DFT results

When C11b tungsten disilicide (-3.6% uniaxial strain along [001]) is calculated with DFT-PBE, the mean density of states in a window of roughly ±0.2 eV centred on E_F is 0.083 states/eV per atom, the E_strain is 31.76 meV/atom and the uniaxial stress (tension positive) is -21.05 GPa.

When NbMoCSi in P3m1 (on the lattice of WMoCSi) is calculated with DFT-PBE, the mean density of states in a window of roughly ±0.2 eV centred on E_F is 0.709 states/eV per atom and the mean Fermi velocity ⟨v_F⟩ is 2.699 10⁵ m/s.